{"formula": "CoMoO3(SeO3)·H2O", "sg": "P-1", "xc": "HSE06", "computed bandgap [eV]": 3.35}
{"formula": "Cd3Al2Si3O12 garnet", "xc": "r2SCAN", "splitting of the top two valence bands [eV]": 0.00}
{"formula": "Ca8Au3As2", "sg": "Cmmm", "xc": "r2SCAN", "principal EFG component Vzz at the As site [×10²¹ V/m²]": -0.76, "EFG asymmetry parameter η at the As site": 0.52, "modulus of the arsenic nuclear quadrupole coupling e²Qq/h [MHz]": 5.71, "As NQR frequency ν_NQR (highest line) [MHz]": 2.98}
{"formula": "NaMg2MnBr8", "sg": "P2/m", "xc": "r²SCAN+U+rVV10", "density-of-states mass of conduction electrons [m_e]": 12, "effective DOS Nc (T = 300 K) [cm^-3]": 1.1e+21, "energy separation to the next conduction band of the same spin [eV]": 2.78, "effective mass of a hole (m*h) [m_e]": 2.0, "valence-band density-of-states effective mass [m_e]": 2.2, "effective DOS Nv (T = 300 K) [cm^-3]": 8e+19}
{"formula": "C12H14N2O6P2Zn", "sg": "P-1", "xc": "r²SCAN+rVV10 shifted to the HSE06 gap", "refractive index at 38° from [001] at a wavelength of 589 nm": 1.58, "refractive index at 589 nm in a direction 9° from the b axis": 1.83, "n(589 nm) at 41° from the a axis": 1.98}
{"formula": "Y3AlN2", "sg": "P6_3/mmc", "xc": "r2SCAN", "lightness (L*)": 69, "CIE 1976 a* coordinate": 7, "colour coordinate b*": 11, "CIE 1976 a,b chroma": 13}
{"formula": "Y4GeN3", "sg": "P63/mmc", "xc": "r2SCAN", "B0 [GPa]": 133}
{"formula": "Y3Ni3Ge", "sg": "C2/m", "xc": "r2SCAN", "interband ε2 at 0.5 eV": 72, "interband ε2 at 0.75 eV": 45, "interband ε2 at 1 eV": 35, "interband ε2 at 1.25 eV": 31, "interband ε2 at 1.5 eV": 26, "interband ε2 at 2 eV": 18}
{"formula": "HfPdGa2", "sg": "Cmcm", "xc": "r2SCAN", "D(EF) with spin-orbit interaction [per eV per atom]": 0.43}
{"formula": "Na2Ba6Si4O15", "sg": "P2_1/c", "xc": "HSE06", "computed lowest direct bandgap [eV]": 6.02, "computed Eg (with SOC) [eV]": 5.93}
{"formula": "CuMg2IrO6", "sg": "P2_1/c", "xc": "r2SCAN", "bulk-to-shear modulus ratio": 2.13, "longitudinal speed of sound [km/s]": 5.77, "S-wave velocity VS [km/s]": 3.10, "Debye sound velocity vD [km/s]": 3.46, "Debye temperature θD [K]": 473, "minimum lattice thermal conductivity κ_min [W/mK]": 1.4}
{"formula": "Ni5Sn", "sg": "Cmmm", "xc": "r2SCAN", "total spin magnetic moment with spin-orbit coupling [μB per formula unit]": 2.06}
{"formula": "C20H26Cl6N6O4Pu", "sg": "P-1", "xc": "r²SCAN+rVV10", "per-atom electron population of the occupied N(2p) states": 3.2, "barycentre of the filled part of the N 2p band referenced to the valence band edge Ev [eV]": -6.80, "per-atom electron population of the occupied H(1s) states": 0.5, "barycentre of the filled part of the H 1s band referenced to the valence band edge Ev [eV]": -7.23, "per-atom electron population of the occupied Pu(6d) states": 1.7, "barycentre of the filled part of the Pu 6d band referenced to the valence band edge Ev [eV]": -4.09}
{"formula": "PaF4 (protactinium tetrafluoride)", "sg": "P-42_1c", "xc": "r²SCAN shifted to the HSE06 gap", "direct absorption edge (α = 1 μm⁻¹) [eV]": 3.07, "computed absorption onset relative to the band gap [eV]": 0.18, "direct absorption edge (α = 10 μm⁻¹) [eV]": 3.30, "linear absorption coefficient (direct transitions, 589 nm) [per μm]": 0.00, "ideal PCE at 0.5 μm absorber thickness (direct transitions only) [%]": 3.2}
{"formula": "Ba2Tb2Mn4O11", "sg": "Ibam", "xc": "r²SCAN+U", "mean atoms-in-molecules (AIM) charge on Ba [e]": 1.56, "mean atoms-in-molecules (AIM) charge on Tb [e]": 2.20, "mean atoms-in-molecules (AIM) charge on Mn [e]": 1.77, "mean atoms-in-molecules (AIM) charge on O [e]": -1.33}
{"formula": "PbMnPuO6", "sg": "P-31c", "xc": "r2SCAN", "effective mass of conduction electrons within the a–b plane [m_e]": 20, "effective mass of electrons along the crystallographic c axis [m_e]": 15}
{"formula": "ZrRhSi3", "sg": "Cmmm", "xc": "r2SCAN", "N_4d(EF) of Zr in states/(eV·Zr atom)": 0.65, "N_4d(EF) of Rh in states/(eV·Rh atom)": 0.24, "N_3p(EF) of Si in states/(eV·Si atom)": 0.14}
{"formula": "La2C2F", "sg": "C2/c", "xc": "r2SCAN", "shear modulus [GPa]": 27.1, "Young's modulus (Y) [GPa]": 70.6, "Poisson's ratio σ": 0.30, "density [g/cm3]": 5.54, "bulk modulus (K) [GPa]": 55.5, "universal anisotropy factor AU": 0.68}
{"formula": "ordered Zr0.5Ti0.5In", "sg": "P4/mmm", "xc": "r2SCAN", "density [g/cm3]": 7.40}
{"formula": "Sc4C2TeSe", "sg": "P-6m2", "xc": "r2SCAN", "reflectivity for light of wavelength 450 nm [%]": 32, "reflectivity for light of wavelength 550 nm [%]": 43, "reflectivity for light of wavelength 633 nm [%]": 37, "reflectivity for light of wavelength 650 nm [%]": 36}
{"formula": "NbWCr4", "sg": "F-43m", "xc": "r2SCAN", "per-atom electron population of the occupied Nb(4d) states": 4.2, "Nb 4d-band center vs. EF (occupied states) [eV]": -2.59, "per-atom electron population of the occupied W(5d) states": 4.8, "W 5d-band center vs. EF (occupied states) [eV]": -2.66, "per-atom electron population of the occupied Cr(3d) states": 5.2, "Cr 3d-band center vs. EF (occupied states) [eV]": -2.26}
{"formula": "Na2BaPuCl8", "sg": "P2/m", "xc": "r²SCAN+rVV10 shifted to the HSE06 gap", "RI at 589 nm (along b)": 1.99, "refractive index at 589 nm normal to the ab plane": 2.04, "real part of the refractive index for E ∥ a at 589 nm": 2.07}
{"formula": "h-erbium manganite", "xc": "r²SCAN+U", "remark": "4f levels left out", "energy above the convex hull [meV/atom]": 0.0, "density [g/cm3]": 7.39, "total magnetization excluding 4f moments [μB per formula unit]": 1.33, "observed": "density = 7.2 g/cm³ (hexagonal, pycnometry)"}
{"formula": "ZrAuAl", "sg": "P-62m", "xc": "r2SCAN", "interband ε2 at 3 eV": 14, "interband ε2 at 5 eV": 11}
{"formula": "quaternary Heusler VCoRuSi", "xc": "r2SCAN", "volume magnetization μ0M [T]": 0.48, "Fermi-level spin polarization [%]": 99}
{"formula": "HgCd4Se5", "sg": "R3m", "xc": "r²SCAN+rVV10", "mean atoms-in-molecules (AIM) charge on Hg [e]": 0.43, "mean atoms-in-molecules (AIM) charge on Cd [e]": 0.81, "mean atoms-in-molecules (AIM) charge on Se [e]": -0.74}
{"formula": "Ca2BiSb", "sg": "R3m", "xc": "r²SCAN+rVV10", "per-atom electron population of the occupied Sb(5p) states": 4.5, "Sb 5p-band center vs. EF (occupied states) [eV]": -2.47}
{"formula": "Rb3Ho3PaS8", "sg": "R-3m", "xc": "r²SCAN+rVV10", "V/N [Å3/atom]": 28.6}
{"formula": "Ag8SiSe6", "sg": "Pmn21", "xc": "r2SCAN", "m*h,b [m_e]": 1.2, "c-axis hole effective mass [m_e]": 1.5, "hole effective mass along a [m_e]": 2.2}
{"formula": "WTeSe", "sg": "P-3m1", "xc": "r²SCAN+rVV10", "per-atom electron population of the occupied W(5d) states": 5.1, "barycentre of the filled part of the W 5d band referenced to the valence band edge Ev [eV]": -2.96, "per-atom electron population of the occupied Te(5s) states": 1.8, "barycentre of the filled part of the Te 5s band referenced to the valence band edge Ev [eV]": -11.43, "per-atom electron population of the occupied Te(5p) states": 4.1, "barycentre of the filled part of the Te 5p band referenced to the valence band edge Ev [eV]": -3.37}
{"formula": "Fe3Pt7", "sg": "C2/m", "xc": "r2SCAN", "computed bandgap [eV]": 0.00}
{"formula": "Cs2U3PuO12", "sg": "R-3m", "xc": "r²SCAN+U", "net spin moment [μ_B/atom]": 0.22}